Q: What does HSE06 (partly with r²SCAN force constants) + T-matrix and Boltzmann transport give for a Sb-for-Ga substitution (Sb_Ga) in hexagonal gallium nitride (neutral, averaged over directions) (remark: the same calculation in r2SCAN missed its lab check)?
A: The threshold defect concentration (lowering the lattice thermal conductivity at 300 K by 10%) is 3e+18 cm⁻³ and the threshold defect concentration (lowering the lattice thermal conductivity at 300 K by 50%) is 5.1e+19 cm⁻³.

Task: estimate the r²SCAN+rVV10 result for the etch step (*N)2(*NH)Si(OH) + HCl(g) → (*N)2(*NH)SiCl + H2O(g) (HCl replacing OH) on NH2/NH-terminated β-Si3N4(0001) (6.0 NH2/nm², 6.0 NH/nm²) (1.50 nm² cell) (remark: so low a frequency is only rough).
Answer: lower bound on the transition state's imaginary frequency 191 cm-1

Task: estimate the r²SCAN-D4/SMD//B3LYP-D4 result for the aqueous oxidation of the Si-H bond of SiH-H on an edge of a ten-atom cage cut from silicon and capped with H, as on a (100) face (a cluster model of silicon) by HO2⁻ (3 further explicit waters, etchant at 1 mol/L, multistep oxidation) (remark: this method missed its lab check).
Answer: Gibbs energy of the reactant complex relative to the separated reactants (25 °C) 28.6 kJ/mol, Gibbs energy of the first transition state relative to the separated reactants (Si-O forms, 25 °C) 34.7 kJ/mol, Gibbs energy of the intermediate relative to the separated reactants (adduct, 25 °C) 10.6 kJ/mol, Gibbs energy of the second transition state relative to the separated reactants (H-O forms, Si-H breaks, O-O breaks and H transfer, 25 °C) 30.7 kJ/mol and Gibbs energy of the product complex relative to the separated reactants (25 °C) -413.6 kJ/mol

Q: What does r²SCAN+rVV10 give for Ru(0001) with adsorbed RuO4 and no other surface species or termination layer (coverage 0.99 per nm², intact) (remark: partly dissociated, with a bond stretched by over 18%; at best metastable, as a reacted form is lower in r2SCAN+rVV10)?
A: The deformation energy of the surface is 0.44 eV, the deformation energy of the adsorbate is 8.43 eV, the interaction energy of the deformed adsorbate and surface is -14.14 eV, the nonlocal dispersion term of the adsorption energy is -0.59 eV, the zero-point energy change on adsorption is -0.04 eV and the highest harmonic wavenumber of the adsorbate is 948 cm-1.

Task: estimate the r²SCAN molecular dynamics result for a recoiling S atom in WS2 (2H polytype, bonded to 3 W, 150-atom cell at 0 K, at r2SCAN+rVV10's lattice, kicked about 3° off the line of one of its bonds, away from that neighbour, 98° from pointing at a bonded neighbour, 133° from the c axis, on a line that passes 0.3 Å from the S atom 4.8 Å ahead).
Answer: farthest excursion of the struck atom (after a recoil of 6.91 eV) 1.72 Å, farthest excursion of the struck atom (after a recoil of 8.29 eV) 2.26 Å, farthest excursion of the struck atom (after a recoil of 9.09 eV) 2.56 Å and farthest excursion of the struck atom (after a recoil of 9.95 eV) 4.72 Å

Q: What does DD-PBE0 on HSE06 geometries give for the Mg–vacancy complex (Mg_Ga–V_O) in monoclinic gallium oxide (charge 0, spin 1/2, on the O site with 3 Ga at a mean 1.91 Å and the Ga site with 6 O at a mean 2.00 Å, about C1 symmetry, nucleus: Mg with 5 O at 1.96 to 2.11 Å, part of the defect, 3.45 Å from the atom with the most spin) (remark: this charge is never the stable one; the isotropic part lacks core polarization)?
A: The isotropic ²⁵Mg hyperfine coupling a is -2.86 MHz and the axial ²⁵Mg hyperfine coupling b (A∥ = a + 2b) is -0.52 MHz.

Q: What does rev-vdW-DF2 give for CH3N(CH)CH2(ads) → CH3N(CH)CH(ads) + H(ads) on the Ir(111) surface (remark: not checked against measurements)?
A: The reaction energy (each species adsorbed separately) is -0.15 eV.

Task: estimate the r²SCAN+rVV10 result for a 6-atom Ta cluster on single-layer hexagonal BN (unreacted with the surface) (remark: this method missed its lab check).
Answer: energy of the heaped or upright form less the flat-lying form -2.05 eV

Q: What does LAK on r²SCAN geometries give for an O atom (bonded to 1 In and 2 Ga; 3.04 Å from the defect) at an O vacancy holding two H (charge +2; as one H on metal and a hydroxyl; the missing O was bonded to 1 In and 2 Ga; nearest metals Ga at 1.7 Å, Ga at 2.2 Å, In at 2.4 Å, In at 3.2 Å and Ga at 3.4 Å) in amorphous indium-gallium oxide (3:1 In:Ga) (remark: such values missed their lab check; a learned potential made the glass; includes a lasting rearrangement of the glass)?
A: The quadrupole coupling C_Q of ¹⁷O is 3.09 MHz.

Q: What does HSE06 on r²SCAN geometries give for an O atom (bonded to 2 Ga and 1 Zn; 3.43 Å from the defect) at an O vacancy holding one H (charge +1; as H on metal; the missing O was bonded to 2 In and 1 Ga; nearest metals In at 2.0 Å, In at 2.2 Å, Ga at 2.9 Å, Ga at 3.1 Å and Zn at 3.2 Å) in amorphous InGaZnO4 with a low mass density of 5.53 g cm⁻³ (remark: such values missed their lab check; a learned potential made the glass)?
A: The quadrupole coupling C_Q of ¹⁷O is -5.36 MHz.

Q: What does ωB97X-D3(BJ) give for gaseous ZrCp(OH)3⁺ (doublet, cation of: (cyclopentadienyl)trihydroxozirconium)?
A: The zero-point energy is 3.262 eV.

Task: estimate the ωB97M-V//ωB97X-D3(BJ) result for gaseous Ti(NMe2)⁻ (triplet, anion of: (dimethylamido)titanium) (remark: the singlet is spin-contaminated, so the true gap is probably about twice this).
Answer: electronic energy of the singlet relative to the triplet 0.40 eV

Q: What does r²SCAN+rVV10 give for a short-circuited VN(111)/AlN(0001)/VN(111) capacitor with a wurtzite film and V-terminated electrodes (8 cation planes thick, rock-salt VN strained to fit the film, abrupt single-domain model, at the interface that the polarization points toward) (remark: not checked against measurements; the electrode is strained by up to 5.6%; an electrode reconstructed)?
A: The areal density of contacts from the film's Al to the electrode's V is 27.5 per nm², the shortest length of contacts from the film's Al to the electrode's V is 2.71 Å and the mean length of contacts from the film's Al to the electrode's V is 2.93 Å.

Q: What does r2SCAN meta-GGA give for Zn at the Mo(001)/TiN(001) coincidence interface (substituting on the most open Mo site, one solute atom per 0.79 nm², matched at 8:9 surface cells, rotated by 45°, TiN strained by -0.7% and -0.7%) (remark: not checked against measurements; an idealized interface, with no sites tried inside the TiN)?
A: The segregation energy from a substitutional site in bulk Mo (negative if bound) is 0.32 eV.

Q: What does r²SCAN+rVV10 give for ZrCl4 adsorbed on Ge(100)-(2×1), with one OH and one H on each dimer, and every OH on the same side of the row (coverage 0.78 per nm², intact) (remark: at best metastable, as a reacted form is lower in r2SCAN+rVV10)?
A: The deformation energy of the surface is 0.41 eV, the deformation energy of the adsorbate is 0.74 eV, the interaction energy of the deformed adsorbate and surface is -2.78 eV, the nonlocal dispersion term of the adsorption energy is -0.43 eV, the zero-point energy change on adsorption is 0.02 eV and the highest harmonic wavenumber of the adsorbate is 378 cm-1.

Q: What does r2SCAN meta-GGA give for SrGa2H2 (strontium gallium hydride) (space group P-3m1) (r2SCAN structure) (remark: its Fermi surface is small, so slight doping could change this greatly)?
A: The mean Fermi velocity is 5.47 ×10⁵ m/s.